Simulation summary

a single Mo adatom on Ru(0001) with Sn in a quarter of its top layer
functional: r2SCAN+rVV10
remark: this method missed its lab check on metal adatoms; the slab's magnetism may be an artefact; the added element's arrangement is assumed
adsorption energy from the free atom (negative if bound): -4.374 eV